When B interstitial in a stack of amorphous HfO2 between two TiN(001) electrodes (interface 1, 1.3 Å from the electrode's surface plane, 8.6×10¹³ /cm²) is calculated with PBEsol (remark: one site in one model), the electron transfer to the electrode from the defect (QTAIM/Bader), number of electrons is 0.71 and the charge state of the B atom by Bader charge partitioning is 1.01 e.